First-principles data

HSEsol run on Nb5Se4(101) surface (I4/m), t_film = 12.9 Å finished: N(E) within ~0.2 eV of E_F = 0.435 states/eV per atom
DFT-PBEsol run on Sr2PbSnO6 (P21/c) finished: theoretical max. energy gap near E_F = 1.260 eV, theoretical HOMO-LUMO energy gap ΔE_HL = 1.260 eV